## tetragonal Ru3WNb2Ti2 in No. 99, P4mm order with 33% unlike pairs
hybrid DFT (HSE06) results
remark: doubtful: it includes the strain energy of another functional's geometry
total energy minus that of the P4mm configuration in which 17% of pairs are unlike: -13.04 meV/atom